Formula & Symmetry & System & Method & Result \\
\hline
ScIn3O6 & Cm & - & SevenNet-l3i5 (machine-learned potential) & E_f -1.99 eV/atom \\
SnSb2Te4 & - & sheet & r2SCAN & conduction-band effective mass 0.09 m_0 \\